First-principles data

## fluorite-type AuIn2, (311) face, 11.8 Å thick
r2SCAN+SOC results
surface energy σ: 0.85 J m-2

## Cr4S8Sn (F-43m), (001) face, 10.0 Å thick
DFT (r2SCAN) results
surface energy σ: 0.34 J m-2

## Al5Ni2RuTi2 (P4/mmm), (110) face, 8.2 Å thick
DFT (r2SCAN) results
surface energy σ: 1.88 J m-2

## Ge4NiPd2 (R-3m), (10-11) face, 9.9 Å thick
r2SCAN+rVV10 results
remark: doubtful: it includes the strain energy of another functional's geometry
surface energy σ: 1.07 J m-2

## FeIr4Rh3 (C2/m), (010) face, 4.0 Å thick
DFT-PBEsol results
surface energy σ: 3.03 J m-2

## As2GaIn5Sb4 (C2), (100) face, 6.7 Å thick
hybrid DFT (HSE06) results
remark: doubtful: it includes the strain energy of another functional's geometry
surface energy σ: 0.48 J m-2

## CoFe2Mn2 (Fmmm), (010) face, 7.9 Å thick
PET-OMat-S (machine-learned potential) results
surface energy σ: 2.34 J m-2

## IrSiY2 (Amm2), (010) face, 10.3 Å thick
hybrid DFT (HSE06) results
remark: doubtful: it includes the strain energy of another functional's geometry
surface energy σ: 1.41 J m-2

## SrZnSb2 (Pnma), (010) surface, 10.9 Å film
PET-OMAD-S (machine-learned potential) results
surface energy σ: 0.60 J m-2

## CoMgO3 (R-3), (0001) face, 9.0 Å thick
r2SCAN+rVV10 results
remark: doubtful: it includes the strain energy of another functional's geometry
surface energy σ: 1.13 J m-2

## BiAsSe (Pnma), (110) surface, 3.5 Å film
hybrid DFT (HSE06) results
remark: doubtful: it includes the strain energy of another functional's geometry
surface energy σ: 0.26 J m-2

## Ag4BaPd2 (I4/mmm), (100) face, 7.0 Å thick
DFT-PBEsol results
surface energy σ: 0.93 J m-2

## Co4GaSc5 (P4/mmm), (110) face, 6.6 Å thick
PET-OMat-S (machine-learned potential) results
surface energy σ: 1.49 J m-2

## AgZr4 (I4/mmm), (001) face, 10.6 Å thick
hybrid DFT (HSE06) results
remark: doubtful: it includes the strain energy of another functional's geometry
surface energy σ: 1.33 J m-2

## KLiCu2Cl4 (I222), (001) surface, 16.0 Å film
hybrid DFT (HSE06) results
surface energy σ: 0.07 J m-2

## Ta4TiW5 (P4/mmm), (101) face, 9.4 Å thick
SG4 results
remark: doubtful: it includes the strain energy of another functional's geometry
surface energy σ: 3.60 J m-2

## PdGaAl (I4mm), (100) surface, 10.0 Å film
HISS results
remark: doubtful: it includes the strain energy of another functional's geometry
surface energy σ: 1.11 J m-2

## GdNaSe2 (R-3m), (11-20) face, 8.3 Å thick
hybrid DFT (HSE06) results
remark: doubtful: it includes the strain energy of another functional's geometry
surface energy σ: 0.71 J m-2

## RbCo3O6 (C2/m), (010) surface, 16.8 Å film
DFT-PBEsol results
surface energy σ: 1.18 J m-2

## C4Hf2SiTi (P3m1), (11-20) face, 8.5 Å thick
r2SCAN+D3(BJ)+SOC results
remark: doubtful: it includes the strain energy of another functional's geometry
surface energy σ: 1.92 J m-2

## AsCa2MgP (Cmc2_1), (100) face, 8.4 Å thick
DFT (r2SCAN) results
surface energy σ: 1.09 J m-2

## In2NiSc2Sn4 (Cmmm), (100) face, 4.2 Å thick
DFT (r2SCAN) results
surface energy σ: 0.89 J m-2

## Ge2Lu2Mg (P4/mbm), (100) face, 10.6 Å thick
optB88-vdW results
remark: doubtful: it includes the strain energy of another functional's geometry
surface energy σ: 1.47 J m-2

## Cs2IrCl4Br2 (I4/mmm), (100) surface, 11.1 Å film
MACE-MPA-0 (machine-learned potential) results
surface energy σ: 0.10 J m-2